Simulation summary

Calculations on the reaction Si-N + H2S → Si-SH + H-N of one molecule with one Si-N bond in amorphous Si2N2O (at one 1.73 Å bond picked as typical, with the attacked Si bonded to 1 O and 3 N, and the leaving N to 3 Si at angles of 108° and 111° to the bond, at the transition state) with r2SCAN+rVV10 (remark: a learned potential made the glass; the attacked bond doesn't fully break) yield a net Bader charge of the silicon atom under attack of 3.12 e, a net Bader charge on the departing N of -2.14 e, a partial charge (Bader) on the molecule's S of -0.41 e and a QTAIM charge of the transferred H atom of 0.35 e.